First-principles data

HSE06 predicts that Hg3O2F2 (P42/mbc, No. 135) has a computed minimum direct band gap of 2.71 eV.

r2SCAN gives Ta13O33 (P2/m, No. 10) a bulk modulus K of 203 GPa.